At the r²SCAN level, slip by 1/6[11-2] on (111) in cubic aluminium (Fm-3m, no. 225) (next to a pre-existing ISF, as in twin formation) (remark: not checked against measurements) shows a unstable stacking fault energy (relaxed only along the normal, relative to the perfect crystal) of 279 mJ/m², a fraction of the slip at the energy's maximum (relaxed only along the normal) of 0.5, a greatest restoring stress (relaxed only along the normal) of 2.37 GPa and a fault energy after the whole slip (relaxed only along the normal, relative to the perfect crystal) of 144 mJ/m². According to r2SCAN+rVV10, the reaction Si-C + HBr → Si-Br + H-C of one molecule with one Si-C bond in amorphous Si36N22C28H54 (SiCN:H, [H] = 39 at.%) (minimum over the sampled bonds of this type) (remark: barely checked against measurements; the glass is a bond-switching model; probably about 0.2 eV too low, to judge by coupled cluster on molecules; the molecule may have easier ways to react) has a transition-state energy (relative to the free gas and the empty glass) of -0.20 eV. At the dielectric-dependent r2SCAN hybrid on r2SCAN geometries level, the 30° Shockley partial in InP (F-43m) (Burgers vector 1/6⟨112⟩, line along ⟨110⟩, glide plane (111), core structure: glide set, unreconstructed, dipole array with cores 20 Å apart) (remark: the same calculation in HSE06 missed its lab check; the cell has little or no gap, so it may not be converged) shows a highest filled level above the bulk valence band (over both cores, with a bulk gap of 1.5 eV) of 0.72 eV and a lowest empty level above the bulk valence band (over both cores, with a bulk gap of 1.5 eV) of 1.03 eV. According to r2SCAN-D4//PBE0-D3(BJ), the gas-phase reaction IrCp(CO)(NMe3) → IrCp(NMe3) + CO (remark: not checked against measurements; a species has a lower, rearranged form) has a bond dissociation enthalpy at 298 K of 301.3 kJ/mol. At the transition-state theory on r2SCAN+rVV10 level, the reaction Ru(EtCp)2 → C14H17Ru* + H* (by C-H scission; Ru(EtCp)2 = bis(ethylcyclopentadienyl)ruthenium) at a full inhibitor layer of butanethiol (bound by BuSH → C4H9* + S* + ½ H2; 2.7 per nm²) on bare W(110) surface (1.48 nm² surface unit cell, gas-phase pressure of 10 Pa) (remark: not checked against measurements; an unconfirmed saddle; the inhibitors move aside, over an unknown barrier; with estimated vibrations) shows a Arrhenius activation energy of the reaction from the adsorbed state (250 °C) of 1.29 eV, a log10 of the prefactor of the reaction from the adsorbed state in s⁻¹ (250 °C) of 12.6, a log10 of the rate constant of the reaction from the adsorbed state in s⁻¹ (250 °C) of 0.2, a log10 of the reverse rate constant in s⁻¹ (250 °C) of 4.9 and a log10 of the reaction probability per collision (250 °C) of -10.2. According to RPBE//r2SCAN+rVV10, the reaction O-H* + (O)2WCl3* → (O)3WCl2* + HCl (later ligand exchange; following O-H* + WCl5 → O-WCl4* + HCl and then O-H* + O-WCl4* → (O)2WCl3* + HCl; the grafted W is bonded to two O of the surface) on amorphous SiO2 with 4.1 OH per nm² (1.45 nm² cell) (remark: not checked against measurements; one patch of a glass that a learned potential made) has a reaction energy (to the separated products, at the best site found) of 0.76 eV. According to RPBE//rev-vdW-DF2, conversion of the ring substituent C(CH3)2 to C(CH2)(CH3) in adsorbed cyclo[C(C(CH3)2)CHCHC(CH3)CHCH] by O*, with formation of OH*, on Ru(0001) has an activation barrier from the separately adsorbed reactants of 1.60 eV. At the PBEsol level, ZnO (wurtzite), La content 8.33% of cation sites, compensating cation vacancies 4.17% of cation sites (zero stress, single Zn42La4O48 SQS, monodomain state) (remark: not checked against measurements) shows an elastic constant C11 of 171 GPa, an elastic constant C12 of 102 GPa, an elastic constant C13 of 92 GPa, an elastic constant C33 of 194 GPa and an elastic constant C44 of 30 GPa. At the PBEsol level, the Σ17 (223) twin boundary in B20 CoSi (remark: not checked against measurements; a lower structure may exist; may not be converged) shows a work of separation of 4.12 J/m². According to r2SCAN+rVV10, supported Rh_2 on the bare CoSi2(111) surface terminated by the Si-Co-Si trilayer (lowest-energy structure found, surface reactions included) (remark: it reacts with the surface, and a lower structure may well be missing) has a shortest Rh-Rh distance within the cluster of 2.73 Å, a shortest distance to a surface Si atom of 2.32 Å, a net Bader charge on the cluster of -1.42 e, a net Hirshfeld spin moment on the cluster of 0.0 μB and an adhesion energy against the free cluster frozen in this shape (positive if bound) of 9.95 eV. According to ωB97M-V/SMD//B3LYP-D4 with 12 explicit outer waters and a learned potential's vibrations, the aqueous conversion of [ZnF3(H2O)2]⁻ (trigonal bipyramidal, singlet) to [ZnF3(H2O)]⁻ (tetrahedral, singlet) (water in the balanced reaction taken as liquid) (remark: not checked against measurements; unsure by about 10 kJ/mol) has a standard Gibbs energy change at 25 °C of 21.0 kJ/mol. According to LAK + Landauer transport, the Σ43 (556)[1-10] symmetric tilt grain boundary in bcc Mo (remark: the same calculation in r2SCAN missed its lab check) has a specific resistance of 0.742 fΩ m², a mean electron reflection probability of 46.3 % and a Landauer conductance per area of 0.6240 ×10¹⁵ S/m². According to a mean-field microkinetic model on RPBE//rev-vdW-DF2 (worse than guessing on published processes), thermal ALD of Ni2Si on Ni-terminated δ-Ni2Si(100) (axes b < a < c) from Ni(EtCp)2, then SiH2Cl2 (doses: 10 Pa for 2 s then 100 Pa for 10 s, with 5 s purges) (remark: this model missed its lab check; growth from the precursor alone may be false; the model has no sink for the precursor's carbon, so any that stays limits growth; some by-products' volatility is assumed; no growth of Ni2Si; that may be false, as this functional puts deposition too far uphill; not yet steady) has a net Ni growth per cycle (400 °C) of 0.00 atoms/nm² and a net Si growth per cycle (400 °C) of 0.0084 atoms/nm². At the PBE0-D3(BJ)//ωB97X-D3(BJ) level, the gas-phase dissociative electron attachment e⁻ + isoprene → CH3C(CH2)CCH2⁻ + H (parent molecule: 2-methyl-1,3-butadiene) (remark: not checked against measurements) shows a thermochemical threshold energy at 0 K of 3.47 eV. At the HSE06 level, the point defect C_Te in sphalerite zinc telluride shows a distance from the C atom to its nearest neighbour, Zn (charge 0) of 1.99 Å, a displacement of the C atom from the lattice site (charge 0) of 0.62 Å, a distance from the C atom to its nearest neighbour, Zn (charge -1) of 1.97 Å and a displacement of the C atom from the lattice site (charge -1) of 0.01 Å. According to r2SCAN+rVV10, Sn(NMe2)4 adsorbed on fluorinated β-Ga2O3(010), with 2.9 terminal F and 8.7 bridging F per nm² (coverage 0.73 per nm², intact) (remark: not checked against measurements; the surface is metastable, as it has a lower form) has an adsorption energy (negative if bound) of -3.94 eV. At the a collision-limit estimate on r2SCAN-D4//PBE0-D3(BJ) level, the gas-phase reaction SnCl3(NHtBu) → SnCl3 + NHtBu (remark: not checked against measurements) shows a log10 of an upper bound on the high-pressure rate constant in s⁻¹ (200 °C) of -8.0, a log10 of an upper bound on the high-pressure rate constant in s⁻¹ (300 °C) of -3.1 and a log10 of an upper bound on the high-pressure rate constant in s⁻¹ (400 °C) of 0.4. At the rev-vdW-DF2 on r2SCAN+rVV10 geometries level, Ni adatom on a free-standing 1H-MoS2 monolayer with a V_S2 column vacancy (top and bottom S of the same column missing) (remark: not checked against measurements; the top is a crossing of two electronic states; assumes that the spin changes freely) shows a barrier to pass through the sheet from where it lands of 2.19 eV. According to PBEsol on HSE06 geometries, the V_Si–Ge_Si pair in diamond cubic elemental silicon (charge +1, spin 1/2, about Cs symmetry, nucleus: Si with 4 Si at 2.35 to 2.36 Å, 3.84 Å from the atom with the most spin, mean of 2 alike) (remark: sensitive to the k-mesh; the isotropic part lacks core polarization) has an isotropic ²⁹Si hyperfine coupling a of -23.7 MHz and an axial ²⁹Si hyperfine coupling b (A∥ = a + 2b) of -3.94 MHz. According to r2SCAN ΔSCF on r2SCAN+rVV10 geometries, a Cl atom (bonded to O of the surface) of reacted Cl2 (split into Cl (on O) and Cl (on Hf)) on pristine (-111) facet of m-HfO2 (adsorbate coverage of 0.76 per nm²) (remark: not checked against measurements; other products may be lower; less sure, as electrons probably drifted into a level that the hole pulls down) has a core-level Cl 2p3/2 binding-energy shift (relative to Cl bonded to Cl in gaseous Cl2) of -2.02 eV and a final-state (screening) part of the Cl 2p3/2 shift (relative to Cl bonded to Cl in gaseous Cl2) of -2.08 eV. At the HSE06//r2SCAN+rVV10 level, the reaction HF(g) → HF(surface, split or whole) on initially bare β-Si3N4(10-10), after adsorbing 2.3 HF per nm² (1.32 nm² cell) (remark: not checked against measurements; a rebuilt layer, which a real surface needn't reach) shows a mean reaction energy (from zero up to this coverage) of -4.79 eV and a mean reaction energy (from 1.5 per nm² up to this coverage) of -4.87 eV. At the r²SCAN level, an O atom (bonded to 2 In and 1 Ga; 3.49 Å from the defect) at interstitial H (charge -1; as H on metal; nearest metals Zn at 1.5 Å, In at 2.0 Å, In at 3.3 Å, Zn at 3.6 Å and In at 3.7 Å) in a-In–Ga–Zn–O with cation ratio In:Ga:Zn = 1:1:2 (remark: not checked against measurements; a learned potential made the glass; usually not the lowest form at this charge; includes a lasting rearrangement of the glass; without the cell's charged background, about 0.2 eV higher per unit of positive charge; with the core hole its sign may differ) shows an initial-state O 1s binding-energy shift (relative to its element's mean in the defect-free film) of 0.44 eV and an initial-state O 1s binding-energy shift (relative to the same atom without the defect) of -0.10 eV. According to HSE06, the point defect Ta_Ti in rutile titanium(IV) oxide (remark: this method missed its lab check on levels) has a zero phonon line (hole capture at charge 0) of 3.18 eV, a relaxation energy (hole capture at charge 0) of 0.78 eV, a mean phonon energy (hole capture at charge 0) of 83 meV, a lower bound on the Huang Rhys factor (hole capture at charge 0) of 9.4, a classical barrier to nonradiative capture (hole capture at charge 0) of 1.83 eV and an emission peak if radiative (hole capture at charge 0) of 2.40 eV. At the ωB97M-V without VV10//ωB97X-D3(BJ) level, gaseous InMeBr (name: bromo(methyl)indium) (remark: not checked against measurements) shows a mean static electronic polarizability of 12.4 Å³.